| Compound | Case | Functional | Remark | Result |
|---|---|---|---|---|
| ferroelectric Pca2_1 Hf0.5Zr0.5O2(001) film sandwiched between Ti-terminated TiN(111) electrodes under short-circuit conditions | 8 cation planes thick, ordered alloy, rock-salt TiN strained to fit the film, abrupt single-domain model, polarization counted from cubic fluorite, polarized from bottom to top, with one added O atom between cation planes 2 and 3 from the bottom, one per 79 Å², neutral cell, planes counted from the interface that the polarization points away from | r²SCAN+rVV10 | not checked against measurements; the film became distorted at an interface | average Bader charge of the cations in cation plane 1 2.28 e; average Bader charge of the cations in cation plane 2 2.66 e; average Bader charge of the cations in cation plane 3 2.68 e; average Bader charge of the cations in cation plane 4 2.67 e; average Bader charge of the cations in cation plane 5 2.67 e; average Bader charge of the cations in cation plane 6 2.64 e |
| shorted capacitor of monoclinic (P21/c) HfO2 (001) between RuAl(110) electrodes | 8 cation planes thick, clamped to the polar phase's lattice, twofold axis a along the polar phase's long axis, CsCl-type RuAl strained to fit the film, abrupt single-domain model, planes counted from an interface, mean of both sides | r²SCAN+rVV10 | not checked against measurements | average Bader charge of the cations in cation plane 1 2.44 e; average Bader charge of the cations in cation plane 2 2.64 e; average Bader charge of the cations in cation plane 3 2.64 e; average Bader charge of the cations in cation plane 4 2.64 e |